reaction Ni(CH2CHCH2)(Cp)* → Ni(Cp)* + CH2CHCH2* on Ni-terminated δ-Ni2Si(100) (axes b < a < c) precovered with 1.9 CH2CHCH2 per nm², 1.05 nm² cell / rev-vdW-DF2 (remark: this method missed its lab check on clean surfaces' barriers; the layer rearranges into a higher form than its reference, and a lower one may exist; an adsorbate's ring lies on the surface, and has nearly left its metal; no saddle was found on the path) / Ea along the proposed path (from the adsorbed reactant) 0.61 eV
one yttrium atom on free-standing monolayer 1H-MoSe2 with a vacancy of one molybdenum and all its six selenium neighbours, at the transition state for passing through / r2SCAN+rVV10 / sheet distortion energy (E_dist) 0.85 eV
gaseous SiH2FI, name: fluoroiodosilane / G0W0@ωB97X-D3(BJ)//ωB97X-D3(BJ) (remark: not checked against measurements) / electron binding energy of occupied level 8, numbered downward from the highest with degenerate levels taken together 21.8 eV / electron binding energy of occupied level 9, numbered downward from the highest with degenerate levels taken together 37.6 eV
(1-102) face of alpha-phase Al2O3, hydroxylated to 4.1 terminally bound and 4.1 bridge-bonded OH per nm², surface Al atom (bonded to 5 O, and to Br of the adsorbate; 1.6 Å below the adsorbate-free surface's top heavy atom) beside reacted HBr (split into Br (on Al) and H (on O)), coverage 0.82 per nm² / r2SCAN on r2SCAN+rVV10 geometries (remark: other products may be lower) / initial-state Bader charge of Al (no core hole) 2.49 e / final-state partial charge on Al from Bader analysis, including the charge of the core hole 2.82 e
α-quartz SiO2 (P3221), Sn on Si's site next to Zr on Si's site, charge +1, spin 1/2, about C1 symmetry, nucleus: O with 1 Sn at 2.01 Å and 1 Zr at 2.33 Å, with the most spin / DFT-HSE06 / p-projected spin magnetization within the atom's PAW sphere 0.736 electrons
the gas-phase ion-pair formation e⁻ + S(NHMe)(NEtMe) → S(NEtMe)⁻ + NHMe⁺ (rearranged) + e⁻ / B2GP-PLYP-D3(BJ)//ωB97X-D3(BJ) (remark: not checked against measurements) / thermochemical threshold Eth(0 K) 6.97 eV
rutile GeO2, N_O–Al_Ge, in its lowest form at each charge / DFT-HSE06 (remark: depends on the cell's size; not checked against measurements) / lowest principal value of the force dipole tensor at defect charge q = +4, Fermi level at the top of the valence band (positive when it dilates the crystal) 15.3 eV / intermediate principal value of the force dipole tensor (elastic dipole, positive for dilation of the crystal) in the +4 charge state, EF at the valence band top 20.8 eV / P1 in the +4 charge state for EF = Ev (elastic dipole principal values ordered P1 ≥ P2 ≥ P3, positive for dilatation of the crystal) 35.1 eV
AlRh (Pm-3m, cubic), freestanding 0.43 nm thick membrane with (111) surface orientation, made, 5 atomic layers, both faces Al-terminated, 300 K, current along [10-1] / RPBE on rescaled r2SCAN geometries (remark: not checked against measurements) / conductance per unit width in the ballistic limit 3.06 G₀/nm / conductance per unit cross-section in the ballistic limit 0.544 ×10¹⁵ S/m² / ballistic conductance per unit area relative to bulk 1.30 / σ/σ_bulk (same constant τ) 0.818